1. PdCd3 (Pm-3m), on the lattice of PdAu3: GGA-PBE compression modulus 148 GPa
2. Mn3Ag2Al5 (P4/mmm): MACE-MPA-0 (machine-learned potential) compression modulus 112 GPa
3. Zr3Si3N8 (R3): MACE-MPA-0+D3(BJ) (machine-learned potential) compression modulus 146 GPa
4. B6N5Sb (Cm): GFN1-xTB (tight binding) compression modulus 242 GPa
5. BiAsCr2O6 (R3): PET-OMat-S (machine-learned potential) compression modulus 118 GPa
6. Zn3CSe (Pmmm): MACE-MPA-0 (machine-learned potential) compression modulus 52 GPa
7. Co8GeSi7 (R3): MACE-MPA-0 (machine-learned potential) compression modulus 245 GPa
8. Cs2ThF6 (P-62m): r²SCAN compression modulus 45 GPa
9. In2SeS (R3m): PET-OMat-S+D3(BJ) (machine-learned potential) compression modulus 29 GPa
10. ScAlN2 (P3m1): PET-MAD-S 1.6 (machine-learned potential) compression modulus 168 GPa
11. BaB6 (Pm-3m): GGA-PBEsol compression modulus 151 GPa
12. zincblende SiGe, at 4 GPa: PET-OMat-S (machine-learned potential) compression modulus 89 GPa